Simulation summary

Calculations on a surface Hf atom (bonded to 6 O, and to Br of the adsorbate; 1.3 Å below the adsorbate-free surface's top heavy atom) beside reacted HBr (split into Br (on Hf) and H (on O)) on HfO$_2$($\bar{1}$11) (monoclinic, clean surface) (surface coverage 0.76 nm⁻²) with PBEsol ΔSCF on r²SCAN+rVV10 geometries (remark: its lab check passed, but had no case like this; its calibration, in a metal, may not carry over; other products may be lower; less sure for a transition metal in a compound) yield a Hf 4f7/2 core-level binding energy (CLBE, from the surface's pre-adsorption vacuum level, aligned to one measured peak) of 21.31 eV.